## Nb4CoGa in P4/mcc
r²SCAN results
density: 8.48 g/cm^3
decomposition energy (negative if stable): 32 meV atom⁻¹
atomization energy per atom: 5.75 eV/atom
density of states at the Fermi level: 0.85 per eV per atom

## Ta3VP4 in Pmm2, no. 25
r²SCAN results
shear modulus: 126 GPa
tensile modulus: 314 GPa

## cubic perovskite strontium stannate
r²SCAN results
E_f: -2.4 eV/atom

## BiMnSbS4 in Cmc2_1, no. 36
r2SCAN+rVV10 results
exfoliation energy per unit area: 29.5 meV Å⁻²
exfoliation energy without dispersion correction: 13.2 meV Å⁻²

## Rb6PbBr8 in R-3, no. 148
r2SCAN+rVV10 results
E_f: -1.8 eV/atom

## ZnBeTe2 in P-4m2, no. 115, H interstitial (H_i)
r2SCAN, against HSE06's band edges results
position of the defect's donor level below E_CBM: 1.70 eV
acceptor ionisation energy (EA − EV): 0.84 eV
trap depth of the deepest defect level, relative to the nearest band edge: 0.84 eV
defect formation energy of interstitial hydrogen in the +1 charge state for EF at the top of the valence band: 1.41 eV

## Nd2NiGeO6 in P2_1/c, no. 14
r²SCAN results
remark: 4f moments left out
magnetization M: 0.0 μB per atom

## RaLa24As23 in I422, no. 97
r²SCAN results
magnetization M: 0.0 μB per atom

## NaLiB12C2 in Imma, no. 74
r²SCAN results
density: 2.63 g/cm^3
decomposition energy (negative if stable): 3 meV atom⁻¹
atomization energy per atom: 5.99 eV/atom

## CaCoGe3 in Pm-3n, no. 223
r²SCAN results
computed band gap: 0.0 eV

## PdCu6Au6Zn3 in P4/mmm, no. 123
r²SCAN results
density: 13.52 g/cm^3
atomization energy per atom: 3.41 eV/atom
density of states at the Fermi level: 0.30 per eV per atom

## V4Mo2C5 in C2/m
r²SCAN results
E_f: -0.4 eV/atom

## AgAlGe2Se4 in P2_1/c, no. 14
r2SCAN+rVV10 results
E_f: -0.4 eV/atom

## CaLaScHfO6 in Pc, no. 7, (11-2) slab
r²SCAN results
γ_surf: 1.4 J/m^2

## PrPtGa2 in Cmcm, no. 63, (010) slab
r²SCAN results
γ_surf: 1.1 J/m^2

## Cs8TaNbAs2S6 in P1, no. 1, (01-1) slab
HSE06, as a correction to r2SCAN+rVV10 results
HSE06 ionization potential: 3.12 eV
E_vac − E_CBM (HSE06, most stable face): 0.54 eV